clean TiN(100) slab, surface Ti atom (bonded to 5 N, and to Cl of the adsorbate; 0.1 Å below the adsorbate-free surface's top heavy atom; one of 3 alike) beside reacted PCl3 (split into Cl2P (on Ti) and Cl (on Ti)), adsorbed at a surface density of 0.86 × 10¹⁴ per cm² by r2SCAN ΔSCF on r2SCAN+rVV10 geometries (remark: its lab check passed, but had no case like this; other products may be lower) -> core-level Ti 2p3/2 binding-energy shift (relative to the substrate's own line) 0.22 eV, initial-state part of the Ti 2p3/2 shift (relative to the substrate's own line) 0.32 eV, final-state (screening) part of the Ti 2p3/2 shift (relative to the substrate's own line) -0.10 eV
bare rutile TiO2(110), surface Ti atom (bonded to 5 O, and to Cl of the adsorbate; 1.0 Å below the adsorbate-free surface's top heavy atom) beside reacted SiMe3Cl (split into C3H9Si (on O) and Cl (on Ti)), coverage 0.87 per nm² by r2SCAN ΔSCF on r2SCAN+rVV10 geometries (remark: its lab check passed, but had no case like this; other products may be lower; less sure, as electrons probably drifted into a level that the hole pulls down; less sure for a transition metal in a compound) -> core-level Ti 2p3/2 binding-energy shift (relative to the substrate's own line) 0.20 eV, final-state (screening) part of the Ti 2p3/2 shift (relative to the substrate's own line) 0.02 eV